Calculated properties

Crystal	Symmetry	System	Theory	Remark	Result
tetragonal CaYSe2F (100) surface	P4/nmm	7.9 Å thick layer	GGA-PBEsol	-	calculated Eg 0.98 eV
rhombohedral AgInSe2	R-3m	silver-site lead, sublattice concentration 1/7	MS-B86bl	doubtful: it includes the strain energy of another functional's geometry	substitutional energy -0.93 eV